First-principles data

Within HSE06, Cu4B4TeSe7 [P2] is found to have an electronic dielectric constant of 7.97, a minimum optical phonon frequency at q = 0 of 69 cm^-1 and a wavenumber of the highest vibrational mode at the Brillouin zone center with TO–LO splitting of 647 cm^-1. Mg₂Ti₃O₈ [C2/m, #12] was studied in r2SCANh, where its electronic dielectric constant equals 4.33, its minimum optical phonon frequency at q = 0 equals 107 cm^-1 and its wavenumber of the highest vibrational mode at the Brillouin zone center with TO–LO splitting equals 792 cm^-1. KTaWO₆ [P3, #143] was studied in r2SCANh, where its electronic dielectric constant equals 3.34, its minimum optical phonon frequency at q = 0 equals 103 cm^-1 and its wavenumber of the highest vibrational mode at the Brillouin zone center with TO–LO splitting equals 871 cm^-1. Within B3LYP, LiAl(CN₂)₂ [Pbcn, #60] is found to have an electronic dielectric constant of 3.36, a minimum optical phonon frequency at q = 0 of 96 cm^-1 and a wavenumber of the highest vibrational mode at the Brillouin zone center with TO–LO splitting of 2318 cm^-1.